Computed values

1. Ga₃AlN₂SbP in No. 6, periodic 2/2 multilayer: PBEsol calculated band gap 0.0 eV
2. Li₂HfTa in No. 25: PBE (remark: doubtful: it includes the strain energy of another functional's geometry) energy of formation 0.4 eV/atom
3. MnFeNi₂ in No. 139: MEAM (force field) (remark: doubtful: it relaxed to a cell whose proportions differ from the given one's by over 8%) volume 12 Å³/atom
4. TiTaRu₂ in No. 123: r2SCAN (remark: doubtful) density of states within about 0.4 eV of the Fermi level 0.645 states/eV per atom
5. IrO₂ (iridium dioxide), 2D sheet, bilayer, 0° twist, O atop O: LDA density of states within about 0.2 eV of the Fermi level 0.756 states/eV per atom, binding energy of the two layers 0.286 J/m²
6. MnBi₂Te₄, 2D sheet: PBE+D3(BJ) calculated band gap 0.6 eV
7. Ag₅CuInSn in No. 25, periodic 1/1 multilayer: PBE density of states within about 0.4 eV of the Fermi level 0.291 states/eV per atom
8. MoSTe, sheet, two layers, parallel, Te over S: HSE06 calculated band gap 0.4 eV